First-principles data

Q: What does DFT (PBEsol) give for Sb substituting for Si in Zn₂SiO₄-II (substitution level 1/4) (remark: doubtful)?
A: The total magnetization of the cell is 0.410 μ_B and the maximum local spin moment is 0.050 μ_B.